Simulation summary

Ag16RhB15O32 [#1]
functional: r2SCANh
enthalpy of formation: -1.55 eV per atom

CoRu3Si4 [#229]
functional: r²SCAN
mean atomic volume: 12.1 Å³/atom